cubic AlIr in No. 221, cobalt replacing aluminum; DFT (PBEsol); Co defect site moment along the supercell's total magnetic moment 1.61 μ_B
cubic Cu in No. 225, substitutional cobalt; RPBE; Co defect site moment along the supercell's total magnetic moment 1.54 μ_B
hexagonal TaSi₂ in No. 180, cobalt replacing silicon; DFT (PBEsol) (remark: it's magnetic in only some functionals); Co defect site moment along the supercell's total magnetic moment 0.00 μ_B
Mo3Al in Pm-3n, Co on Al's site; DFT (PBEsol); Co defect site moment along the supercell's total magnetic moment 0.97 μ_B